We ran DD-r2SCAN on an aluminum-for-hafnium substitution (Al_Hf) in monoclinic HfO2 (net spin 1 μB at charge 0 and 0 μB at charge -1) (remark: the same atoms are lower as another defect; the host also self-traps holes; such values missed their lab check) and found that its vertical optical ionization energy, hole to the valence band, initial charge state 0 is 2.88 eV. We ran DD-r2SCAN on a nitrogen interstitial defect (N_i) in diamond cubic Si (net spin 1 μB at charge 0 and 0 μB at charge -1, in a metastable form at charge -1) (remark: such values missed their lab check) and found that its vertical optical transition energy for electron ionization at q = -1 is 0.31 eV and its vertical emission energy for radiative hole capture at charge state -1 is 0.84 eV. When a tungsten-for-gallium substitution (W_Ga) in monoclinic InGaZnO4 (No. 10) (with its cations ordered, net spin 0 μB at charge +3 and 1 μB at charge +2) is calculated with HSE06 (remark: such energies were too low in their lab check), the vertical optical transition energy for electron ionization at q = +2 is 1.84 eV and the vertical emission energy for radiative hole capture at charge state +2 is 1.18 eV. We ran DD-r2SCAN on a native carbon interstitial (C_i) in 4H-SiC (net spin 2 μB at charge 0 and 1 μB at charge -1, in a metastable form at charge 0) (remark: such values missed their lab check) and found that its vertical optical transition energy for electron ionization at q = -1 is 1.95 eV and its vertical emission energy for radiative hole capture at charge state -1 is 1.55 eV.